{"formula": "Heusler Co2FeSn", "sg": "Fm-3m", "xc": "PBEsol+DMFT", "largest lasting moment of a d shell in the paramagnet [μB]": 2.643, "largest instantaneous moment of a d shell [μB]": 2.810}
{"formula": "cubic BaMoO3", "case": "-2% [111] uniaxial strain", "xc": "PBEsol+DMFT", "largest lasting moment of a d shell in the paramagnet [μB]": 0.554, "largest instantaneous moment of a d shell [μB]": 1.795, "mass enhancement of the quasiparticles": 1.580}
{"formula": "ordered Nb0.25Ta0.75", "sg": "Immm", "case": "at p = 8 GPa", "xc": "PBEsol+DMFT", "largest lasting moment of a d shell in the paramagnet [μB]": 0.148, "largest instantaneous moment of a d shell [μB]": 1.721, "mass enhancement of the quasiparticles": 1.027}
{"formula": "Nb2WSi6", "sg": "C222", "case": "in the V2WSi6 lattice", "xc": "PBEsol+DMFT", "largest lasting moment of a d shell in the paramagnet [μB]": 0.066, "largest instantaneous moment of a d shell [μB]": 1.696, "mass enhancement of the quasiparticles": 1.044}
{"formula": "V4SnN2Se", "sg": "P-6m2", "xc": "PBEsol+DMFT", "largest lasting moment of a d shell in the paramagnet [μB]": 0.564, "largest instantaneous moment of a d shell [μB]": 1.882, "mass enhancement of the quasiparticles": 1.622}
{"formula": "Mg3Ti2Ru", "sg": "P4/mmm", "case": "in the Mg3Sc2Ru lattice", "xc": "PBEsol+DMFT", "largest lasting moment of a d shell in the paramagnet [μB]": 0.354, "largest instantaneous moment of a d shell [μB]": 1.702, "mass enhancement of the quasiparticles": 1.278}
{"formula": "Mn2N", "sg": "P63/mmc", "xc": "PBEsol+DMFT", "largest lasting moment of a d shell in the paramagnet [μB]": 0.391, "largest instantaneous moment of a d shell [μB]": 2.033, "mass enhancement of the quasiparticles": 1.525}
{"formula": "PdCuBiO", "sg": "P4/nmm", "xc": "PBEsol+DMFT", "largest lasting moment of a d shell in the paramagnet [μB]": 0.253, "largest instantaneous moment of a d shell [μB]": 0.811, "mass enhancement of the quasiparticles": 1.371}